| Compound | Space group | Case | Functional | Remark | Result |
|---|---|---|---|---|---|
| ordered Sn0.5Si0.5O2 | Pmn2_1, orthorhombic | (001) plane strained biaxially by +1% | vdW-DF-C09 | - | effective mass of electrons 0.27 m₀ |
| CoCuAl | I4mm, tetragonal | - | MS2 | doubtful | electronic density of states near the Fermi level (within about 0.2 eV) 0.419 states/eV per atom |